bare Pnma-NiSi(010) (shortest cell edge along b), C atom (bonded to 3 F and C) of intact adsorbed CF3COOH, surface concentration Γ = 0.89 nm⁻² by r2SCAN ΔSCF on r2SCAN+rVV10 geometries (remark: not checked against measurements; the thin slab distorts; the surface is metastable, as it has a lower form; at best metastable, as a reacted form is lower) → core-level C 1s binding-energy shift (relative to C bonded to 3 F and C in gaseous CF3COOH, after adding the adsorbate-free surface's work function) -2.66 eV, initial-state part of the C 1s shift (relative to C bonded to 3 F and C in gaseous CF3COOH, after adding the adsorbate-free surface's work function) -0.50 eV, final-state (screening) part of the C 1s shift (relative to C bonded to 3 F and C in gaseous CF3COOH, after adding the adsorbate-free surface's work function) -2.16 eV
H-terminated Si(100)-(2×1) (one H per dimer atom), C atom (in CH3; bonded to 3 H, and to Si of the surface; one of 2 alike) of reacted InMe3 (split into CH3In (on Si) and 2 × CH3 (on Si)), surface concentration Γ = 0.85 nm⁻² by r2SCAN ΔSCF on r2SCAN+rVV10 geometries (remark: not checked against measurements; other products may be lower) → core-level C 1s binding-energy shift (relative to C bonded to 3 H and In in gaseous InMe3) -0.42 eV, initial-state part of the C 1s shift (relative to C bonded to 3 H and In in gaseous InMe3) 0.80 eV, final-state (screening) part of the C 1s shift (relative to C bonded to 3 H and In in gaseous InMe3) -1.22 eV
Al₂O₃(0001) (α phase, clean surface), C atom (in C6H18N3Zr; bonded to 3 H and N; C-N 1.47 Å; one of 5 alike) of reacted ZrCp(NMe2)3 (split into C6H18N3Zr (on Al and O) and C5H5 (on Al)), surface concentration Γ = 0.73 nm⁻² by HSE06 ΔSCF on r2SCAN+rVV10 geometries (remark: not checked against measurements; other products may be lower) → core-level C 1s binding-energy shift (relative to C bonded to 3 H and N in gaseous ZrCp(NMe2)3) 0.13 eV
OH-terminated m-HfO₂(-111) (terminal OH: 2.3 nm⁻², bridging OH: 2.3 nm⁻²), C atom (in C9H17HfN2; bonded to H, 2 C and Hf; one of 5 alike) of the adsorbed product of the step O-H* + HfCp(NMe2)3 → O-Hf(C5H5)(NMe2)2* + HNMe2, surface concentration Γ = 0.76 nm⁻² by HSE06 ΔSCF on r2SCAN+rVV10 geometries (remark: not checked against measurements; the product may have lower forms) → core-level C 1s binding-energy shift (relative to C bonded to H, 2 C and Hf in gaseous HfCp(NMe2)3) -0.30 eV
bare monoclinic ZrO2(-111), C atom (bonded to 3 F and C; one of 2 alike) of intact adsorbed hexafluoroacetylacetone (enol), coverage 0.75 per nm² by PBEsol ΔSCF on r2SCAN+rVV10 geometries (remark: not checked against measurements; at best metastable, as a reacted form is lower) → core-level C 1s binding-energy shift (relative to C bonded to 3 F and C in gaseous Hhfac, 1.34, 1.34, 1.34 and 1.52 Å from its heavy neighbours) -1.80 eV
Ir(111), with a quarter layer of O in fcc hollows (2×2), C atom (in C3H9Si; bonded to 3 H and Si; one of 3 alike) of reacted SiMe3Cl (split into C3H9Si (on O) and Cl (on Ir)), coverage 0.98 per nm² by r2SCAN ΔSCF on r2SCAN+rVV10 geometries (remark: not checked against measurements; other products may be lower) → core-level C 1s binding-energy shift (relative to C bonded to 3 H and Si in gaseous SiMe3Cl, after adding the adsorbate-free surface's work function) -1.12 eV, initial-state part of the C 1s shift (relative to C bonded to 3 H and Si in gaseous SiMe3Cl, after adding the adsorbate-free surface's work function) 0.49 eV, final-state (screening) part of the C 1s shift (relative to C bonded to 3 H and Si in gaseous SiMe3Cl, after adding the adsorbate-free surface's work function) -1.61 eV
bare RuAl(110), C atom (bonded to H and 2 C, and to Ru of the surface) of intact adsorbed NiCp2, coverage 1.00 per nm² by PBEsol ΔSCF on r2SCAN+rVV10 geometries (remark: not checked against measurements; partly dissociated, with a bond stretched by over 18%) → core-level C 1s binding-energy shift (relative to C bonded to 4 H in gaseous CH4, after adding the adsorbate-free surface's work function) -1.96 eV
bare Ru(0001), C atom (in C13H17HfO; bonded to 3 C and Hf; one of 2 alike) of reacted Hf(MeCp)2Me(OMe) (split into C13H17HfO (on Ru) and CH3 (on Ru)), coverage 0.63 per nm² by RPBE ΔSCF on r2SCAN+rVV10 geometries (remark: not checked against measurements; other products may be lower) → core-level C 1s binding-energy shift (relative to C bonded to 3 C and Hf in gaseous Hf(MeCp)2Me(OMe), after adding the adsorbate-free surface's work function) -0.37 eV
OH-terminated amorphous SiO₂ (4.1 OH nm⁻²), C atom (in a molecule with no bond to the surface; bonded to 3 H and C) of intact adsorbed EtI, surface concentration Γ = 0.69 nm⁻² by HSE06 ΔSCF on r2SCAN+rVV10 geometries (remark: not checked against measurements; one small patch, and a learned potential made the glass; the surface is metastable, as it has a lower form) → core-level C 1s binding-energy shift (relative to C bonded to 3 H and C in gaseous EtI) -0.88 eV
clean W(110) surface, C atom (bonded to 2 H and 2 C) of intact adsorbed (2,4-dimethylpentadienyl)(ethylcyclopentadienyl)ruthenium, surface concentration Γ = 0.88 nm⁻² by r2SCAN ΔSCF on r2SCAN+rVV10 geometries (remark: not checked against measurements; partly dissociated, with a bond stretched by over 18%) → core-level C 1s binding-energy shift (relative to C bonded to 2 H and 2 C in gaseous Ru(EtCp)(dmpd), after adding the adsorbate-free surface's work function) -0.53 eV, initial-state part of the C 1s shift (relative to C bonded to 2 H and 2 C in gaseous Ru(EtCp)(dmpd), after adding the adsorbate-free surface's work function) 1.57 eV, final-state (screening) part of the C 1s shift (relative to C bonded to 2 H and 2 C in gaseous Ru(EtCp)(dmpd), after adding the adsorbate-free surface's work function) -2.10 eV
clean C54-TiSi₂(001), C atom (in C4H10Ga; bonded to 2 H, C and Ga, and to Ti of the surface) of reacted GaEt3 (split into C4H10Ga (on Si and Ti) and C2H5 (on Si and Ti)), surface concentration Γ = 0.64 nm⁻² by PBEsol ΔSCF on r2SCAN+rVV10 geometries (remark: not checked against measurements; the thin slab distorts; the surface is metastable, as it has a lower form; other products may be lower) → core-level C 1s binding-energy shift (relative to C bonded to 2 H, C and Ga in gaseous GaEt3, after adding the adsorbate-free surface's work function) -1.10 eV
clean Mo(110) surface, C atom (bonded to O and Mo, and to 3 Mo of the surface; C-O 1.25 Å, C-Mo 2.26 Å, C-surface Mo 2.07 to 2.62 Å) of intact adsorbed Mo(CO)6, surface concentration Γ = 0.89 nm⁻² by r2SCAN ΔSCF on r2SCAN+rVV10 geometries (remark: not checked against measurements; partly dissociated, with a bond stretched by over 18%) → core-level C 1s binding-energy shift (relative to C bonded to O and Mo in gaseous hexacarbonylmolybdenum, after adding the adsorbate-free surface's work function) -3.85 eV, initial-state part of the C 1s shift (relative to C bonded to O and Mo in gaseous hexacarbonylmolybdenum, after adding the adsorbate-free surface's work function) -0.42 eV, final-state (screening) part of the C 1s shift (relative to C bonded to O and Mo in gaseous hexacarbonylmolybdenum, after adding the adsorbate-free surface's work function) -3.43 eV
H-terminated Si₀.₅Ge₀.₅(100)-(2×1) (one H per dimer atom), C atom (in C2H5; bonded to 3 H and C) of reacted ZnEt2 (split into C2H5Zn (on Ge) and C2H5 (on Si)), surface concentration Γ = 0.82 nm⁻² by PBEsol ΔSCF on r2SCAN+rVV10 geometries (remark: not checked against measurements; one random arrangement of the alloy; other products may be lower) → core-level C 1s binding-energy shift (relative to C bonded to 3 H and C in gaseous ZnEt2) -0.72 eV
OH-terminated amorphous InGaZnO₄ (6.9 OH nm⁻²), C atom (in CO2; bonded to 2 O, and to O of the surface) of reacted CO2 (turned into CHO3 (with OH from the slab, on In and Zn)), surface concentration Γ = 0.86 nm⁻² by r2SCAN ΔSCF on r2SCAN+rVV10 geometries (remark: not checked against measurements; one small patch, and a learned potential made the glass; the surface is metastable, as it has a lower form; other products may be lower; less sure, as electrons probably drifted into a level that the hole pulls down) → core-level C 1s binding-energy shift (relative to C bonded to 2 O in gaseous CO2) -2.76 eV, final-state (screening) part of the C 1s shift (relative to C bonded to 2 O in gaseous CO2) -2.83 eV
clean Rh(111) surface, C atom (bonded to 3 H and B, and to Rh of the surface; one of 3 alike) of intact adsorbed BMe3, surface concentration Γ = 1.01 nm⁻² by RPBE ΔSCF on r2SCAN+rVV10 geometries (remark: not checked against measurements) → core-level C 1s binding-energy shift (relative to C bonded to 3 H and B in gaseous BMe3, after adding the adsorbate-free surface's work function) -1.29 eV
clean Cu(111) surface, C atom (bonded to H, O and C) of intact adsorbed benzaldehyde, surface concentration Γ = 1.14 nm⁻² by PBEsol ΔSCF on r2SCAN+rVV10 geometries (remark: not checked against measurements) → core-level C 1s binding-energy shift (relative to C bonded to H, O and C in gaseous benzaldehyde, after adding the adsorbate-free surface's work function) -2.80 eV